Formula, Symmetry, Functional, Result
tetragonal MgSnBi2, #122, r2SCAN+rVV10, "rms displacement at 298 K (Mg, c) 0.180 Å; rms displacement at 298 K (Mg, perpendicular to c) 0.180 Å; rms displacement at 298 K (Sn, c) 0.140 Å; rms displacement at 298 K (Sn, perpendicular to c) 0.159 Å; rms displacement at 298 K (Bi, c) 0.158 Å; rms displacement at 298 K (Bi, perpendicular to c) 0.158 Å"
Zr2InC MAX phase, -, r2SCAN, "rms displacement at 298 K (Zr, c) 0.057 Å; rms displacement at 298 K (Zr, perpendicular to c) 0.057 Å; rms displacement at 298 K (In, c) 0.067 Å; rms displacement at 298 K (In, perpendicular to c) 0.102 Å; rms displacement at 298 K (C, c) 0.072 Å; rms displacement at 298 K (C, perpendicular to c) 0.064 Å"
monoclinic SrAl2TeO6, #15, r2SCAN, "rms displacement at 298 K (Sr, a) 0.095 Å; rms displacement at 298 K (Sr, b) 0.085 Å; rms displacement at 298 K (Sr, c) 0.075 Å; rms displacement at 298 K (Al, a) 0.072 Å; rms displacement at 298 K (Al, b) 0.080 Å; rms displacement at 298 K (Al, c) 0.068 Å"
orthorhombic Ag3TaS4, #31, r2SCAN, "rms displacement at 298 K (Ag, a) 0.240 Å; rms displacement at 298 K (Ag, b) 0.226 Å; rms displacement at 298 K (Ag, c) 0.194 Å; rms displacement at 298 K (Ta, a) 0.125 Å; rms displacement at 298 K (Ta, b) 0.121 Å; rms displacement at 298 K (Ta, c) 0.121 Å"
rhombohedral Y2(CN2)3, #167, r2SCAN, "rms displacement at 298 K (Y, c) 0.077 Å; rms displacement at 298 K (Y, perpendicular to c) 0.098 Å; rms displacement at 298 K (C, c) 0.084 Å; rms displacement at 298 K (C, perpendicular to c) 0.115 Å; rms displacement at 298 K (N, c) 0.090 Å; rms displacement at 298 K (N, perpendicular to c) 0.135 Å"
Rb2Ni(SO4)2·6H2O, P21/c, r2SCAN+U, "rms displacement at 298 K (Rb, a) 0.165 Å; rms displacement at 298 K (Rb, b) 0.161 Å; rms displacement at 298 K (Rb, c) 0.160 Å; rms displacement at 298 K (Ni, a) 0.122 Å; rms displacement at 298 K (Ni, b) 0.123 Å; rms displacement at 298 K (Ni, c) 0.116 Å"
monoclinic Tb2Te4O11, #15, r2SCAN, "rms displacement at 298 K (O, a) 0.093 Å; rms displacement at 298 K (O, b) 0.098 Å; rms displacement at 298 K (O, c) 0.104 Å"
orthorhombic Cs5Nb2S4Br9, #71, r2SCAN+rVV10, "rms displacement at 298 K (Cs, a) 0.181 Å; rms displacement at 298 K (Cs, b) 0.158 Å; rms displacement at 298 K (Cs, c) 0.167 Å; rms displacement at 298 K (Nb, a) 0.121 Å; rms displacement at 298 K (Nb, b) 0.135 Å; rms displacement at 298 K (Nb, c) 0.121 Å"
tetragonal ordered CuIn0.5Ga0.5Te2, #121, r2SCAN+rVV10, "rms displacement at 298 K (Cu, c) 0.135 Å; rms displacement at 298 K (Cu, perpendicular to c) 0.129 Å; rms displacement at 298 K (In, c) 0.118 Å; rms displacement at 298 K (In, perpendicular to c) 0.115 Å; rms displacement at 298 K (Ga, c) 0.107 Å; rms displacement at 298 K (Ga, perpendicular to c) 0.111 Å"
santarosaite (CuB2O4), -, r2SCAN, "rms displacement at 298 K (Cu, c) 0.066 Å; rms displacement at 298 K (Cu, perpendicular to c) 0.063 Å; rms displacement at 298 K (B, c) 0.059 Å; rms displacement at 298 K (B, perpendicular to c) 0.058 Å; rms displacement at 298 K (O, c) 0.064 Å; rms displacement at 298 K (O, perpendicular to c) 0.061 Å"
orthorhombic VOCl, #59, r2SCAN+U+rVV10, "rms displacement at 298 K (V, a) 0.070 Å; rms displacement at 298 K (V, b) 0.066 Å; rms displacement at 298 K (V, c) 0.099 Å; rms displacement at 298 K (O, a) 0.079 Å; rms displacement at 298 K (O, b) 0.066 Å; rms displacement at 298 K (O, c) 0.108 Å"
tetragonal Si3C, #115, r2SCAN, "rms displacement at 298 K (Si, c) 0.065 Å; rms displacement at 298 K (Si, perpendicular to c) 0.069 Å; rms displacement at 298 K (C, c) 0.069 Å; rms displacement at 298 K (C, perpendicular to c) 0.070 Å"
orthorhombic Cs5Nb2S4Cl9, #71, r2SCAN+rVV10, "rms displacement at 298 K (S, a) 0.128 Å; rms displacement at 298 K (S, b) 0.164 Å; rms displacement at 298 K (S, c) 0.133 Å; rms displacement at 298 K (Cl, a) 0.158 Å; rms displacement at 298 K (Cl, b) 0.143 Å; rms displacement at 298 K (Cl, c) 0.147 Å"
LiClO4·H2O, C2/c, r2SCAN, "rms displacement at 298 K (Li, a) 0.156 Å; rms displacement at 298 K (Li, b) 0.160 Å; rms displacement at 298 K (Li, c) 0.157 Å; rms displacement at 298 K (H, a) 0.214 Å; rms displacement at 298 K (H, b) 0.222 Å; rms displacement at 298 K (H, c) 0.211 Å"
NaCdVO4, Cmcm, r2SCAN, "rms displacement at 298 K (V, a) 0.076 Å; rms displacement at 298 K (V, b) 0.078 Å; rms displacement at 298 K (V, c) 0.080 Å; rms displacement at 298 K (O, a) 0.119 Å; rms displacement at 298 K (O, b) 0.109 Å; rms displacement at 298 K (O, c) 0.101 Å"
tetragonal Ag2MgGeTe4, #121, r2SCAN+rVV10, "rms displacement at 298 K (Te, c) 0.138 Å; rms displacement at 298 K (Te, perpendicular to c) 0.147 Å"
orthorhombic LaZn2, #74, r2SCAN, "rms displacement at 298 K (La, a) 0.105 Å; rms displacement at 298 K (La, b) 0.110 Å; rms displacement at 298 K (La, c) 0.117 Å; rms displacement at 298 K (Zn, a) 0.107 Å; rms displacement at 298 K (Zn, b) 0.120 Å; rms displacement at 298 K (Zn, c) 0.109 Å"
ZrCrSi, Pnma, r2SCAN, "rms displacement at 298 K (Zr, a) 0.061 Å; rms displacement at 298 K (Zr, b) 0.063 Å; rms displacement at 298 K (Zr, c) 0.061 Å; rms displacement at 298 K (Cr, a) 0.069 Å; rms displacement at 298 K (Cr, b) 0.087 Å; rms displacement at 298 K (Cr, c) 0.063 Å"
rhombohedral LiHoS2, #166, r2SCAN, "rms displacement at 298 K (Li, c) 0.168 Å; rms displacement at 298 K (Li, perpendicular to c) 0.201 Å; rms displacement at 298 K (Ho, c) 0.102 Å; rms displacement at 298 K (Ho, perpendicular to c) 0.078 Å; rms displacement at 298 K (S, c) 0.091 Å; rms displacement at 298 K (S, perpendicular to c) 0.088 Å"
hexagonal Cs2NaBi, #194, r2SCAN+rVV10, "rms displacement at 298 K (Cs, c) 0.171 Å; rms displacement at 298 K (Cs, perpendicular to c) 0.185 Å; rms displacement at 298 K (Na, c) 0.213 Å; rms displacement at 298 K (Na, perpendicular to c) 0.179 Å; rms displacement at 298 K (Bi, c) 0.166 Å; rms displacement at 298 K (Bi, perpendicular to c) 0.142 Å"
rhombohedral K3B6O10Br, #160, r2SCAN, "rms displacement at 298 K (Br, c) 0.156 Å; rms displacement at 298 K (Br, perpendicular to c) 0.134 Å"
δ-Sb2Te, -, r2SCAN+rVV10, "rms displacement at 298 K (Sb, c) 0.138 Å; rms displacement at 298 K (Sb, perpendicular to c) 0.106 Å; rms displacement at 298 K (Te, c) 0.117 Å; rms displacement at 298 K (Te, perpendicular to c) 0.099 Å"
orthorhombic CaSn2O3, #62, r2SCAN+rVV10, "rms displacement at 298 K (O, a) 0.095 Å; rms displacement at 298 K (O, b) 0.121 Å; rms displacement at 298 K (O, c) 0.112 Å"
Sr3BiO3Cl3, Pnma, r2SCAN, "rms displacement at 298 K (O, a) 0.105 Å; rms displacement at 298 K (O, b) 0.102 Å; rms displacement at 298 K (O, c) 0.127 Å; rms displacement at 298 K (Cl, a) 0.141 Å; rms displacement at 298 K (Cl, b) 0.146 Å; rms displacement at 298 K (Cl, c) 0.136 Å"